Q: What does r²SCAN+D3(BJ)-ATM give for a (110) slab of tetragonal AlInN<sub>4</sub>Sc<sub>2</sub> (P4/mmm) (6.7 Å thick)?
A: The electron affinity is 3.3 eV.

Q: What does HSE06 hybrid DFT give for tetragonal Ga<sub>3</sub>In<sub>2</sub>Sb<sub>5</sub> (I-4m2)?
A: The formation energy is -0.2 eV per atom.

Q: What does DFT (PBEsol) give for a Ga dopant on a Pt site (Ga<sub>Pt</sub>) in rhombohedral CoGe<sub>4</sub>Pt (R-3m) (substitution level 1/4)?
A: The substitution energy is 1.8 eV.

Q: What does r2SCAN meta-GGA give for a (100) slab of monoclinic Al<sub>5</sub>As<sub>2</sub>P<sub>3</sub> (C2) (8.8 Å thick)?
A: The electron affinity is 4.6 eV.

Q: What does r2SCAN meta-GGA give for tetragonal Al<sub>3</sub>Ti<sub>2</sub> (P4/m)?
A: The lattice constant a is 6.291 Å, the lattice constant c is 4.017 Å, the density is 3.691 g/cm³, the mean distance to the nearest neighbour is 2.709 Å and the shortest distance between two atoms is 2.692 Å.

Task: estimate the r²SCAN+D3(BJ) result for a sheet of HfVSe4 (P21/m) (2 layers).
Answer: mean distance to the nearest neighbour 2.546 Å, height between the outermost atoms 9.455 Å and mean spacing of the layers 6.183 Å

Task: estimate the r2SCAN meta-GGA result for neutral H at an interstitial site (H<sub>i</sub>) in orthorhombic Co<sub>4</sub>FePt<sub>5</sub> (Pmmm) (40-atom host supercell).
Answer: density of states within about 0.4 eV of the Fermi level 0.715 states/eV per atom, spin polarisation near the Fermi level -59.43 %, net spin moment of the cell 53.25 μB and largest spin moment on one atom 3.338 μB

Q: What does PET-OMat-S (machine-learned potential) give for LaRhNiSnAs (P4/nmm) (remark: without LO-TO splitting)?
A: The highest zone-center phonon frequency is 226 cm⁻¹.

Q: What does AM05 give for a neutral native Si interstitial (Si<sub>i</sub>) in monoclinic Al<sub>3</sub>Ca<sub>2</sub>Si<sub>4</sub> (P2<sub>1</sub>) (36-atom host supercell)?
A: The density of states within about 0.4 eV of the Fermi level is 0.394 states/eV per atom.

Task: estimate the r²SCAN+rVV10 result for a Pd dopant on a Pt site (Pd<sub>Pt</sub>) (site 1 of 2) in D0c AlPt<sub>3</sub> (substitution level 1/24).
Answer: substitution energy 0.1 eV

Q: What does vdW-DF-C09 give for a (010) slab of orthorhombic CuV<sub>3</sub> (Cmmm) (5.8 Å thick)?
A: The work function is 4.2 eV.

Q: What does DFT (PBEsol) give for orthorhombic Mo<sub>4</sub>NbW (Cmm2)?
A: The elastic Debye temperature is 424.3 K.

Q: What does DFT (PBEsol) give for a neutral native Al interstitial (Al<sub>i</sub>) in monoclinic Ag<sub>3</sub>Al<sub>5</sub> (P2/m) (32-site supercell, μ_Ag at the Ag-rich limit) (remark: doubtful)?
A: The formation energy is 2.6 eV.

Q: What does HSE06 hybrid DFT give for the (100) surface of Ti5IrGa2 (I4/mmm) (4.5 Å film) (remark: doubtful: it includes the strain energy of another functional's geometry)?
A: The surface energy is 1.8 J/m².

Q: What does OFR2 give for a Ca dopant on a Mg site (Ca<sub>Mg</sub>) in orthorhombic MgO<sub>6</sub>W<sub>2</sub> (Pmn2<sub>1</sub>) (substitution level 1/4)?
A: The density of states within about 0.4 eV of the Fermi level is 0.287 states/eV per atom.

Q: What does DFT (PBEsol) give for the (110) surface of Mn3FeNi2 (P4/mmm) (6.0 Å film) (remark: doubtful)?
A: The surface energy is 2.2 J/m².

Task: estimate the r2SCAN meta-GGA result for monoclinic As<sub>3</sub>Ca<sub>4</sub>H<sub>4</sub>PZn<sub>4</sub> (Cm).
Answer: mean distance from P to its 3 nearest neighbours 2.421 Å and mean distance from As to its 3 nearest neighbours 2.479 Å

Q: What does PET-MAD-S 1.6 (machine-learned potential) give for rhombohedral As<sub>5</sub>BGa<sub>2</sub>In<sub>2</sub> (R3m)?
A: The shear modulus (Hill average) is 34.34 GPa, the Young's modulus (Hill average) is 87.54 GPa, the elastic constant C11 is 104.8 GPa, the elastic constant C12 is 42.12 GPa, the elastic constant C13 is 36.02 GPa and the elastic constant C33 is 148.9 GPa.

Task: estimate the DFT-LDA result for neutral S on the Pb site (S<sub>Pb</sub>) (site 1 of 4) in monoclinic Pb<sub>4</sub>S<sub>5</sub>Se<sub>2</sub>Sn<sub>3</sub> (Cm) (relative to the pure elements, supercell of 42 atoms) (remark: doubtful: it includes the strain energy of another functional's geometry).
Answer: formation energy 1.9 eV

Task: estimate the PET-OMat-S (machine-learned potential) result for B substituting for C (4-fold site) in Al6C3N2 (R-3m) (1 in 12).
Answer: substitution energy 2.2 eV

Task: estimate the HSE06 hybrid DFT result for trigonal BaCo<sub>2</sub>F<sub>6</sub> (P-31m).
Answer: computed widest gap near the Fermi level 5.081 eV, computed gap between filled and empty levels 5.081 eV and largest spin moment on one atom 2.742 μB

Task: estimate the r2SCAN meta-GGA result for a (010) slab of orthorhombic C<sub>3</sub>CrTaZr (Imm2) (4.5 Å thick).
Answer: mean distance to the nearest neighbour 2.115 Å, distance between the film's outermost nuclei 2.482 Å and shortest distance between two atoms 2.024 Å

Q: What does HISS+SOC give for CsRbF4 (Cmmm)?
A: The density of states within about 0.4 eV of the Fermi level is 0.556 states/eV per atom and the energy of mixing from CsF2 and RbF2 in the I4/mmm structure is 6.088 meV/atom.

Q: What does r2SCAN meta-GGA give for a (001) slab of orthorhombic La<sub>3</sub>PSe<sub>2</sub> (Immm) (12.8 Å thick)?
A: The computed band gap is 0.0 eV.